Simulation summary

rhombohedral titanium tin platinum sulfide (TiSnPtS<sub>6</sub>) (R3) (biaxial ε<sub>∥</sub> = -2.4%, (0001) plane) was studied in HSEsol+SOC, where its theoretical smallest direct gap equals 1.903 eV.